Calculated properties

Q: What does r2SCAN meta-GGA give for A15 V<sub>3</sub>Al?
A: The average second-order on-site IFC of V atoms is 120 N/m and the average second-order on-site IFC of Al atoms is 161 N/m.

Task: estimate the r2SCAN meta-GGA result for Cu3VTe2Se2 [Cmm2] (at 300 K).
Answer: cubic-to-harmonic force ratio in percent at classical thermal displacements 20, percentage contribution of four-phonon processes to the scattering of heat-carrying phonons 10 and 100 × κ<sub>C</sub>/(κ<sub>P</sub> + κ<sub>C</sub>) 1

Q: What does r2SCAN meta-GGA give for In6TeO12 [R-3]?
A: The high-frequency dielectric constant ε<sub>∞</sub> is 4.32, the ionic permittivity is 10.3, the refractive index n is 2.08, the birefringence magnitude is 0.021, the reflectance R (hν < E<sub>g</sub>) is 0.123 and the electronic polarisability is 29.3 Å³ per formula unit.

Task: estimate the HSE06 + spin-orbit coupling result for electron carriers in mercury cadmium sulfide (HgCd<sub>3</sub>S<sub>4</sub>) [P-43m].
Answer: highest power factor normalised by the relaxation time at room temperature 1.5 ×10¹⁰ W/(m K² s), highest power factor normalised by the relaxation time at 600 K 4.2 ×10¹⁰ W/(m K² s) and highest power factor normalised by the relaxation time at 900 K 7.5 ×10¹⁰ W/(m K² s)

Q: What does r2SCAN+U give for Mg(VO)<sub>2</sub>(PO<sub>4</sub>)<sub>2</sub> [P2<sub>1</sub>/c] (absolute temperature 300 K)?
A: The phonon frequency below which 50% of the heat is carried for a grain size of 100 nm is 91 cm-1 and the phonon frequency below which 90% of the heat is carried for a grain size of 100 nm is 281 cm-1.

Task: estimate the r2SCAN meta-GGA result for TbGa3 [P63/mmc].
Answer: single-axis rms displacement u<sub>rms</sub> (Tb, 0 K) 0.034 Å and single-axis rms displacement u<sub>rms</sub> (Ga, 0 K) 0.044 Å

Q: What does r2SCAN + spin-orbit coupling give for electron carriers in tetragonal strontium titanium trioxide [I4/mcm]?
A: The thermopower at 600 K for a doping level of 1e+18 cm⁻³ is -712 uV/K, the thermopower at 600 K for a doping level of 1e+19 cm⁻³ is -513 uV/K, the thermopower at 600 K for a doping level of 1e+20 cm⁻³ is -318 uV/K and the thermopower at 600 K for a doping level of 1e+21 cm⁻³ is -139 uV/K.

Task: estimate the r2SCAN+U+rVV10 and HSE06 result for K<sub>3</sub>Na<sub>8</sub>Fe(NO<sub>3</sub>)<sub>2</sub>(SO<sub>4</sub>)<sub>6</sub>·6H<sub>2</sub>O [R-3].
Answer: high-frequency dielectric constant ε<sub>∞</sub> 2.20, ionic permittivity 2.87, refractive index n 1.48, birefringence magnitude 0.049, reflectance R (hν < E<sub>g</sub>) 0.038 and electronic polarisability 56.4 Å³ per formula unit
Experiment gives K3Na8Fe(NO3)2(SO4)6·6H2O (R-3) a refractive index of 1.449 (ungemachite, at 589 nm, along c).

Q: What does r2SCAN meta-GGA give for ZnGaAsS [R3m] (absolute temperature 300 K)?
A: The a-axis κ<sub>ph</sub> within one 100 nm crystallite is 8.4 W/mK, the single-grain lattice thermal conductivity κ<sub>l</sub> (b axis, 100 nm grain) is 8.4 W/mK and the intragranular κ<sub>lat</sub> along the c axis (grain size 100 nm) is 7.6 W/mK.

Q: What does r2SCAN meta-GGA give for TmPd2Sn [Fm-3m]?
A: The electron-phonon coupling strength is 0.97, the percentage of the electron-phonon coupling constant λ from the three lowest branches is 73 %, the T<sub>c</sub> (superconducting, no 4f moments) is 3.9 K, the superconducting transition temperature from an anisotropic calculation without 4f moments is 4.0 K, the T<sub>c</sub> (McMillan, no 4f moments) is 4.0 K and the T<sub>c</sub> (Allen-Dynes, no 4f moments) is 4.2 K.
In the lab, TmPd2Sn (Fm-3m) shows a superconducting temperature of 1.77 K (D0_3 (BiF3 type)).

Q: What does r2SCAN meta-GGA give for sodalite-type Cd<sub>4</sub>Al<sub>6</sub>O<sub>12</sub>S (remark: signs depend on the cell's orientation)?
A: The r41 (electronic contribution) is 0.34 pm/V.

Q: What does r2SCAN+rVV10 give for Ba<sub>2</sub>SiS<sub>4</sub> (barium orthothiosilicate) [Pnma]?
A: The constant-volume specific heat (Cv, 298 K) is 0.361 J g⁻¹ K⁻¹.